holmium manganese tin germanide (HoMn₆Sn₄Ge₂) (P6/mmm, No. 191) | DFT-r2SCAN | formation energy: -0.25 eV per atom
CaAl2P2 (R-3m) | DFT-HSE06 | formation energy: -0.85 eV per atom
Ag₂CdSSe₃Sn (Cm, No. 8) | r2SCAN+rVV10 | formation energy: -0.39 eV per atom
CrO₆TbTe (P3̄1c, No. 163) | r2SCAN+U | formation energy: -2.41 eV per atom
CuMg3O4 (I4/mmm) | DFT-r2SCAN | formation energy: -2.40 eV per atom
iron aluminum selenide (Fe₂Al₂Se₅) (P3̄m1, No. 164) | r2SCAN+rVV10 | formation energy: -0.64 eV per atom
barium iron sulfide (Ba₆Fe₈S₁₅) (I4/m, No. 87) | r2SCAN+rVV10 | formation energy: -1.40 eV per atom
platinum gallium silicide (Pt₁₅GaSi₂₄) (P3m1, No. 156) | DFT-r2SCAN | formation energy: -0.48 eV per atom
yttrium zirconium oxide (Y₄Zr₃O₁₂) (P1̄, No. 2) | DFT-r2SCAN | formation energy: -3.84 eV per atom
Ag₈Cu₈OsSe₃₂Sn₇Zn₈ (I4̄, No. 82) | r2SCAN+rVV10 | formation energy: -0.39 eV per atom
gallium niobium vanadium oxide (GaNbV₂O₈) (Cm, No. 8) | DFT-HSE06 | formation energy: -2.49 eV per atom
bismuth indium telluride (BiIn₃Te₂) (P3̄m1, No. 164) | r2SCAN+rVV10 | formation energy: -0.27 eV per atom
Fe-Co-Al compound FeCo₆Al₅ (P3̄m1, No. 164) | DFT-r2SCAN | formation energy: -0.47 eV per atom
KLaCr2O8 (P21/c) | r2SCAN+U | formation energy: -2.37 eV per atom
ZnNi9O10 (P-1) | r2SCAN+U | formation energy: -1.27 eV per atom
BiSc5Te4 (Immm) | DFT-r2SCAN | formation energy: -1.19 eV per atom